Computed values

Q: What does r²SCAN give for O vacancy near the amorphous La<sub>2</sub>O<sub>3</sub>/amorphous HfO<sub>2</sub> interface (1.2 Å into the amorphous La2O3 from interface 1, at a site bonded to 1 Hf + 3 La) (remark: one site in one model; one charge is only metastable; the glass itself may hold the carrier; the same calculation in HSE06 missed its lab check)?
A: The ε(-1/-2) − E<sub>VBM</sub>, a-La<sub>2</sub>O<sub>3</sub> is 3.85 eV.

Task: estimate the RPBE result for BaF<sub>2</sub> (space group Fm-3m) (fluorite-type structure, in tension along [100], other stresses relaxed) (remark: not checked against measurements; in r2SCAN an instability sets in before the peak).
Answer: engineering strain at the peak of the tensile stress–strain curve 47.5 %

Q: What does DLPNO-CCSD(T)/CBS//B3LYP-D4 plus ωB97M-V/SMD solvation give for the aqueous oxidation of the Si-Si bond of SiH(NH2)2-SiH3 (a cluster model of silicon-rich nitride) by H2O2 (3 further explicit waters, etchant at 1 mol/L, multistep oxidation) (remark: this method missed its lab check; no saddle was found, so a constrained structure stands in for it)?
A: The ΔG of TS1 for Si-O bond formation at 25 °C with respect to the separate reactants is 67.3 kJ mol⁻¹.

Task: estimate the r2SCAN+rVV10 result for GaEt3 adsorbed on bare θ-TaN(0001), ending in Ta (coverage 1.12 per nm², intact) (remark: this method missed its lab check; the surface is metastable, as it has a lower form; at best metastable, as a reacted form is lower in r2SCAN+rVV10).
Answer: adsorbate binding energy E<sub>b</sub> (more negative = stronger binding) -3.02 eV